Calculated properties

the gas-phase dissociative ionization e⁻ + SnF4(PH3) → SnF3(PH3)⁺ + F + 2 e⁻ | CCSD(T)//ωB97X-D3(BJ) (remark: not checked against measurements) | thermodynamic threshold (T = 0 K): 12.41 eV
the aqueous reaction S(O)2(OH)(OOH) + H16OSi10 (SMILES O[Si]12[SiH2][SiH]3[SiH2][SiH]([SiH2][SiH]([SiH2]3)[SiH2]1)[SiH2]2) → H2SO4 + H16O2Si10 (SMILES O[Si]12O[SiH2][SiH]3[SiH2][SiH]([SiH2][SiH]([SiH2]3)[SiH2]1)[SiH2]2), undissociated molecules at 1 mol/L in pure water, no explicit solvent | ωB97M-V/C-PCM//B3LYP-D4 (remark: checked against only a few measurements) | change in Gibbs energy on reaction at 25 °C: -522.8 kJ mol⁻¹
HfF4 (100) surface, ligand transfer F* + Al(CH3)3 → CH3* + AlF(CH3)2, which hands CH3 to a top Hf atom (originally bonded to 6 F; already with 2 CH3 in place of as many F), 1.52 nm² cell | HSE06-D3(BJ)//r2SCAN+rVV10 (remark: r2SCAN+rVV10 missed its lab check on barriers; a higher saddle may lie on the way; a lower path may exist; the barrier may be largely the molecule's release from another site; the ligand ends on another atom; the product has a lower form; the saddle covers only part of the step; the saddle may be that of another motion) | overall energy barrier, desorption included (largest energy rise from any state to any later state): 2.63 eV
aqueous Si–Si hydrolysis of the silicon model cluster SiF3–SiH(SiH3)2, 3 further explicit waters, in pure water, associative path | ωB97M-V/SMD//B3LYP-D4 (remark: this method missed its lab check) | G(reactant complex) − G(separated reactants) at 25 °C: 19.2 kJ mol⁻¹ | activation free energy from the separated reactants to the first transition state (Si–O bond formation) at 25 °C: 24.8 kJ mol⁻¹ | Gibbs free energy of the first intermediate (adduct) relative to the separated reactants at 25 °C: 10.3 kJ mol⁻¹ | relative free energy of TS2 at 25 °C (Si-O bond formation, separated reactants taken as zero): 36.6 kJ mol⁻¹ | Gibbs free energy of the second intermediate (adduct) relative to the separated reactants at 25 °C: 23.3 kJ mol⁻¹ | G(TS3, Si-O breaking + H transfer) − G(separated reactants) at 25 °C: 35.4 kJ mol⁻¹
a-InGaO (In:Ga = 1:5), O atom (bonded to 1 In and 2 Ga; to 1 In and 3 Ga without the defect; 2.90 Å from the defect) at an O vacancy holding one H (charge -1; as H on metal; the missing O was bonded to 3 Ga; nearest metals Ga at 2.0 Å, Ga at 2.2 Å, Ga at 2.2 Å, Ga at 3.4 Å and In at 3.5 Å) | LAK on r2SCAN geometries (remark: such values missed their lab check; a learned potential made the glass; it may ionize in a larger cell; metals trap two of the electrons, and in HSE06 such forms are almost never as stable as charge +1) | ¹⁷O NMR quadrupolar coupling parameter C_Q: 3.39 MHz
a CuInP2S6-type monolayer of AgLaP2S6, uniform polarization reversal at fixed lattice | DFT (LDA) (remark: not checked against measurements) | energy barrier for polarization switching: 249.04 meV per 10-atom cell
pristine (0001) facet of α-phase Al2O3, C atom (bonded to 3 H and C; one of 8 alike) of intact adsorbed Ti(OiPr)4, coverage 0.73 per nm² | r2SCAN ΔSCF on r2SCAN+rVV10 geometries (remark: not checked against measurements) | core-level C 1s binding-energy shift (relative to C bonded to 3 H and C in gaseous Ti(OiPr)4): -0.20 eV | initial-state part of the C 1s shift (relative to C bonded to 3 H and C in gaseous Ti(OiPr)4): 0.60 eV
HfO2 (hafnia) in #29, indium on the hafnium site, net spin 1 μB at charge -2 and 0 μB at charge -3 | HISS (remark: one charge is never the lowest (negative U); the same atoms are lower as another defect; such barriers missed their lab check, and real ones can be far lower) | classical electron trapping barrier from configuration-coordinate potential energy curves, defect charge -2 before capture: 0.08 eV | nonradiative electron capture barrier in the Marcus approximation, charge state -2 before capture: 0.06 eV
Ir(Me-amd)(CO)2 + CH4 → IrH(Me-amd)(CH3)(CO)2 (oxidative addition, gas phase), Me-amd: N,N'-dimethylacetamidinate | transition-state theory with Eckart tunneling on ωB97M-V//ωB97X-D3(BJ) (remark: this method missed its lab check on rates; may be far slower at low pressure) | log₁₀[k∞(100 °C)/(cm³ molec⁻¹ s⁻¹)]: -33.6 | log₁₀[k∞(200 °C)/(cm³ molec⁻¹ s⁻¹)]: -29.2 | log₁₀[k∞(300 °C)/(cm³ molec⁻¹ s⁻¹)]: -26.3 | log₁₀[k∞(400 °C)/(cm³ molec⁻¹ s⁻¹)]: -24.2
PtAl2 in Fm-3m, fluorite-type structure, in shear on (110) along [1-10], other stresses relaxed | DFT-r2SCAN (remark: past the peak, where the crystal may have given way; past the first instability in r2SCAN) | normal strain εn across the shear plane at γ = 43.8%: 8.8 %
reaction Ti(CH3)2Cp2* → Ti(CH3)2(Cp)* + (Cp)* on Si-terminated C54-TiSi2(111) precovered with 8.8 Cl per nm², 1.82 nm² cell | harmonic transition-state theory on optB88-vdW//rev-vdW-DF2 (remark: the same calculation in rev-vdW-DF2 missed its lab check on clean surfaces' barriers; the surface itself rearranges; the layer rearranges into a lower form than its reference; the barrier may be far too high, as the path may not begin at the reactant's lowest pose; counts from the reactant's rearranged layer; the top may be too high, as its layer is in a higher form than the reactant's; may include a further rebuilding of the surface; a lower path may have been missed; only an estimate, as no saddle converged; may be too fast, as any rise to the separated fragments isn't counted) | decadic logarithm of the forward rate coefficient in s⁻¹ at 200 °C: -8.4 | decadic logarithm of the forward rate coefficient in s⁻¹ at 300 °C: -4.6 | decadic logarithm of the forward rate coefficient in s⁻¹ at 400 °C: -2.0
SiO2 (silicon dioxide), O primary knock-on atom (PKA), α-quartz structure, bonded to 2 Si, 180-atom cell at 0 K, kicked about 3° off the line of one of its bonds, towards that neighbour, 3° from pointing at a bonded neighbour, 71° from the c axis, on a line that passes 0.1 Å from the Si atom 1.6 Å ahead | r2SCAN molecular dynamics | greatest distance of the primary recoil atom from its original site for an initial kinetic energy of 35.7 eV: 1.52 Å | greatest distance of the primary recoil atom from its original site for an initial kinetic energy of 42.8 eV: 1.87 Å
N dangling bond (backed by two Si) with O in place of the N near the interface of SiO2 on Si3N4, 0.4 Å into the amorphous Si3N4 from interface 1 | DFT-HSE06 (remark: one site in one model; not checked against measurements) | passivation reaction energy (negative if exothermic) exchanging atoms with O2 molecules and N2 molecules, Fermi level at mid-gap of amorphous Si3N4: -3.79 eV
clean GaAs(110) surface, C atom (bonded to 2 H, C and Al, and to Ga of the surface) of intact adsorbed AlEt3, coverage 0.74 per nm² | r2SCAN ΔSCF on r2SCAN+rVV10 geometries (remark: its lab check passed, but had no case like this; partly dissociated, with a bond stretched by over 18%) | EB(C 1s) (adsorbate-free surface E_vac = 0, calibrated to one experimental line): 289.08 eV
NaCl-type MgO with 4 Zn substituted for Mg per 16 formula units, one quasi-random cell, stress-free, space group Fmm2 | r2SCAN+rVV10 (remark: not checked against measurements) | mean Mg–X distance (X = bonded atom): 2.096 Å | shortest Mg–X bond (X = any bonded atom): 2.076 Å | effective coordination number of Mg: 6 | maximum Mg displacement from the ideal position: 0.00 Å | mean Zn–X distance (X = bonded atom): 2.124 Å | shortest Zn–X bond (X = any bonded atom): 2.099 Å
wurtzite Al0.67Sc0.33N with Ca on 4.17% of the cation sites and Ti on 4.17% of the cation sites, stress-free, one quasi-random Al28Sc16Ti2Ca2N48 cell, uniform polarization reversal through the layered hexagonal structure | r2SCAN+rVV10 | mean anion–cation relative displacement: 1.024 Å | effective charge per anion over the polarisation reversal path: -3.06 e
a-GaZnO (Ga:Zn = 2:1), O atom (of a hydroxyl; neighbours Ga at 1.85 Å (which has 4 O), Ga at 1.87 Å (4 O); H at 1.053 Å; 1.05 Å from the defect) at interstitial H (charge +1; as a hydroxyl; nearest metals Ga at 2.2 Å, Ga at 2.4 Å, Ga at 2.6 Å, Ga at 3.1 Å and Zn at 3.3 Å) | r2SCAN with a full core hole (remark: such values missed their lab check; a learned potential made the glass) | change in oxygen K-edge X-ray absorption onset energy from that of the same atom without the defect: 2.15 eV | E_centroid(with defect) − E_centroid(without defect) for the same atom's O K-edge absorption: 1.32 eV
Mn solute atom at a CSL interface of Ir(111) and Ti(0001), one solute atom per 1.02 nm², matched at 16:13 surface cells, rotated by 13.9°, Ti strained by 2.7% and 2.7% | RPBE (remark: the same calculation in r2SCAN missed its lab check; an idealized interface, with no sites tried inside the Ti; the interface's composition is only metastable; a lower structure may exist; the conductor would break within itself first) | Δ(2γ_int) per solute atom in the Rice-Wang model, solute on the Ir fracture surface (negative = embrittling): -0.01 eV
SiO2 on Si0.5Ge0.5(001) pseudomorphic to Si, O vacancy (charge 0; 0.7 Å into the amorphous SiO2 from the interface; nearest its centre are Si at 1.3 Å, Si at 1.4 Å and O at 2.4 Å) in a stack | PBEsol on HSE06 geometries (remark: atoms' shifts narrowly missed their lab check; one small model of the interface; the alloy is an ordered stand-in) | mean initial-state Si 2p core-level shift (CLS) in binding energy due to the defect for 3 atoms at 4.0 Å from its centre: 0.02 eV | defect-induced initial-state Si 2p core-level shift for one atom 4.1 Å from the defect center: 0.03 eV | defect-induced initial-state Si 2p core-level shift for one atom 4.2 Å from the defect center: 0.11 eV
loss of one H atom from adsorbed CH3CH2CH2C to the Rh(100) surface, leaving CH3CH2CHC* and H* | rev-vdW-DF2 | stretched C-H bond length in the TS geometry (bond breaking): 1.61 Å | absolute value of the transition-state imaginary frequency, frozen slab: 799 cm^-1 | net charge on the adsorbate at the saddle point (Bader partitioning): -0.31 e | E_ZPE(TS) − E_ZPE(IS): -0.13 eV
Ti_Co at the CoSi2(111) (Si-terminated)/bilayer-graphene coincidence interface, substituting for Co 1.7 Å from the interface plane, one solute atom per 1.10 nm², matched at 3:7 surface cells, rotated by 10.9°, graphene strained by 0.1% and 0.1% | r2SCAN+rVV10 (remark: not checked against measurements; an idealized interface, with no sites tried inside the graphene; a lower, rearranged form isn't counted) | segregation energy from its most stable form, off the lattice sites beside an empty Co site, in bulk CoSi2 (negative if bound): -0.25 eV
Ni(tmeda)Cl2 adsorbed on Ni/Si-terminated NiSi(111) precovered with 5.2 CH3 per nm², 1.54 nm² cell, tmeda: tetramethylethylenediamine | RPBE//rev-vdW-DF2 (remark: the same calculation in rev-vdW-DF2 missed its lab check on clean surfaces; it may split as it lands; may be bound too weakly, as this method favours another spin; it binds differently on the clean surface) | coverage-induced change in adsorption energy from the clean surface (positive if weaker): 1.16 eV
wurtzite zinc(II) oxide in #186, nickel in an interstitial position, charge +2, 2 unpaired electrons | DFT-r2SCAN | Ni-O bond length (3 nearest O atoms): 2.06 Å | Ni–O bond-stretching stiffness for each of the 3 O atoms closest to Ni: 3.9 eV/Å² | Ni–O distance (4th to 6th nearest O atoms): 2.23 Å | bond-stretching force constant k between Ni and its 4th through 6th closest O atoms: 0.5 eV/Å² | Ni-Zn bond length (3 nearest Zn atoms): 2.38 Å | Ni–Zn bond-stretching stiffness for each of the 3 Zn atoms closest to Ni: 6.2 eV/Å²
acid hydrolysis of the In–P bond in the InP cluster model In(OH)2(H2O)-PH2 by aqueous H3O⁺, 2 further explicit waters, etchant at 1 mol/L, hydrolysis | r2SCAN-D4/SMD//B3LYP-D4 (remark: this method missed its lab check; the change with temperature is unreliable; the metal has fewer neighbors than in many solids, so may react far more easily than its film; the metal may hold too few waters; ωB97M-V's barriers on metals are below measured ones) | base-10 logarithm of the per-bond Eyring rate in s⁻¹ at 80 °C and an etchant concentration of 1 mol L⁻¹: 1.6 | base-10 logarithm of the per-bond Eyring rate in s⁻¹ at 160 °C and an etchant concentration of 1 mol L⁻¹: 3.6